r2SCAN gives a (100) film of TiPdNiAu (about 8 Å thick) (remark: doubtful: the cells may be in different spin or electronic states, so their differences needn't come from the stated change) a density of states within about 0.2 eV of the Fermi level of 0.868 states/eV per atom.
r2SCAN predicts that a (110) film of Nb3Au2 (about 10 Å thick, with V for the outermost Nb) has a density of states within about 0.2 eV of the Fermi level of 0.738 states/eV per atom.
r²SCAN+rVV10 predicts that MnNi₄Ge [C2/m, No. 12] has a density of states within about 0.2 eV of the Fermi level of 0.657 states/eV per atom, a spin polarisation near the Fermi level of -26.24 % and a largest spin moment on one atom of 3.542 μB.
HSE06 predicts that a (110) slab of Rh₈Pt (~11 Å slab cut parallel to {100} of the cubic parent structure, with Au occupying the outermost Rh sites) has a density of states within about 0.2 eV of the Fermi level of 0.802 states/eV per atom.
r²SCAN+SOC gives Ru₃Ir [P6̄m2, No. 187] a density of states within about 0.2 eV of the Fermi level of 0.744 states/eV per atom and a mean Fermi velocity of 6.108 10⁵ m/s.
HSEsol+SOC predicts that WPt₃ [Pmmn, No. 59] has a density of states within about 0.2 eV of the Fermi level of 0.502 states/eV per atom.
PBEsol gives a (010) slab of HfPtSi [P2₁/m, No. 11] (5.8 Å thick) a density of states within about 0.2 eV of the Fermi level of 0.591 states/eV per atom.
r2SCAN gives a (101̄0) slab of Zr₃Rh₂NiGa₃ [P6̄2m, No. 189] (6.2 Å thick) a density of states within about 0.2 eV of the Fermi level of 0.805 states/eV per atom.